Calculated properties

crystal; space group; case; functional; remark; result
W2TaB2; No. 127; -; MS1; -; V/N 11.7 Å³ per atom
NbPd2Cu; No. 123; -; PET-OMat-S (machine-learned potential); doubtful: the cell is unstable against strain in DFT; "elastic stiffness c44 6.50 GPa; Voigt-Reuss-Hill Poisson ratio ν_VRH 0.445; isotropic aggregate VP 4.153 km s⁻¹; polycrystalline transverse sound velocity 1.310 km s⁻¹; θD from the mean sound velocity 179.1 K"
Ti3Mg2; No. 166; -; WC; -; magnetic moment 0.40 Bohr magnetons per atom
FeCo3Pt2; No. 10; -; AM05; -; magnetic moment 1.41 Bohr magnetons per atom
NaMg2GaO4; No. 121; -; DFT (PBEsol); -; minimum optical phonon frequency ω_min at the Γ point (imaginary modes negative) 197.1 1/cm
TiRu7; No. 187; -; DFT (PBEsol); -; V/N 13.6 Å³ per atom
ordered ScTe1.75Se0.25; No. 1; -; r2SCAN meta-GGA; -; mean shortest distance from Te to any other atom 2.817 Å
BeZn3Te3S; No. 8; -; B3LYP; -; calculated band gap Eg 2.85 eV
Cd6STe5; No. 12; -; DFT (PBEsol); -; density of states within about 0.4 eV of the Fermi energy 0.372 states/eV per atom
AlPS4; No. 23; -; r²SCAN0; -; calculated direct band gap 4.783 eV
orthorhombic NiGe; -; +3% uniaxial strain along [010]; SevenNet-0 (machine-learned potential); -; "energy relative to the unstrained structure 1.801 meV/atom; σ (uniaxial, tension positive) 1.522 GPa"
Zr8HfTiGa2; No. 139; -; HSE06 hybrid DFT; -; V/N 21.4 Å³ per atom
Al5N3O3; No. 25; -; LC-ωPBE; -; calculated direct band gap 10.85 eV
SrAg2Al; No. 160; -; DFT (PBEsol); -; room-temperature resistivity 17.2 μΩ cm
BaSrGe4P4; No. 10; -; vdW-DF3-opt1; -; ΔEf -0.46 eV atom⁻¹
Ag2PbSiS2Se2; C2; -; DFT-LDA; -; V/N 22.1 Å³ per atom
AcKSe2; No. 166; -; r2SCAN meta-GGA; without LO-TO splitting; highest optical phonon frequency at Γ 147 1/cm
Ir7In; No. 225; -; DFT (PBEsol); without LO-TO splitting; highest optical phonon frequency at Γ 234 1/cm
Au8SF6; No. 148; -; HSE06 hybrid DFT; -; ΔEf -0.41 eV atom⁻¹
ordered Sr0.5Ca0.5S; No. 166; -; AM05; -; ΔEf -2.29 eV atom⁻¹
Sc2InAlN4; No. 156; at 4 GPa; PET-OMAD-S (machine-learned potential); doubtful: the cell's symmetry or starting geometry may have kept it from a lower structure; "orientation-averaged phonon thermal conductivity at 300 K 34.29 W m⁻¹ K⁻¹; κL perpendicular to c at 300 K 41.92 W m⁻¹ K⁻¹; c-axis component of the lattice thermal conductivity tensor at 300 K 19.01 W m⁻¹ K⁻¹; directionally averaged lattice thermal conductivity at 300 K without isotope scattering 34.35 W m⁻¹ K⁻¹"
YScAs2O8; No. 119; -; HISS; -; V/N 12.2 Å³ per atom
TiS; No. 187; +0.75% shear strain between [1-100] and [0001]; HSE06 hybrid DFT; without LO-TO splitting; highest optical phonon frequency at Γ 397 1/cm
NiPd2Zn; Fm-3m; -; PET-OMat-S (machine-learned potential); -; compression modulus 157 GPa
ZrAu2Ga; No. 225; -; PET-OMat-S (machine-learned potential); -; "modulus of rigidity (Hill average) 11.32 GPa; isotropic Young's modulus in the Voigt–Reuss–Hill (VRH) scheme 32.96 GPa; elastic stiffness c11 128.4 GPa; elastic stiffness c12 123.0 GPa; elastic stiffness c44 26.20 GPa; Voigt-Reuss-Hill Poisson ratio ν_VRH 0.456"
BeCd3Se4; No. 121; -; r2SCAN meta-GGA; -; V/N 25.3 Å³ per atom
Mg2BiSbO6; No. 148; -; r2SCAN meta-GGA; -; ΔEf -2.00 eV atom⁻¹
ScRhS; No. 216; -; PET-OMat-S (machine-learned potential); -; V/N 17.5 Å³ per atom
C54 TiGe2; -; -1% biaxial strain in the (100) plane; MS-PBEl; -; "density of states within about 0.2 eV of the Fermi energy 0.337 states/eV per atom; energy relative to the unstrained structure 3.156 meV/atom; direction-averaged in-plane stress σip (positive for tension) -3.255 GPa"
Ba3Mg2Cu2Bi4; No. 164; -; PET-MAD-S 1.6 (machine-learned potential); -; "modulus of rigidity (Hill average) 24.50 GPa; isotropic Young's modulus in the Voigt–Reuss–Hill (VRH) scheme 60.86 GPa; elastic stiffness c11 74.64 GPa; elastic stiffness c12 23.80 GPa; elastic stiffness c13 23.56 GPa; elastic stiffness c33 63.41 GPa"
ordered InP0.6Sb0.4; No. 119; -; r²SCAN+D4; doubtful: the gap is so narrow that the bands may be inverted; average electron effective mass 0.03 m_e
KInC2O6; R-3; -0.8% biaxial strain in the (0001) plane; DFT-LDA; -; "energy relative to the unstrained structure 0.638 meV/atom; direction-averaged in-plane stress σip (positive for tension) -0.901 GPa"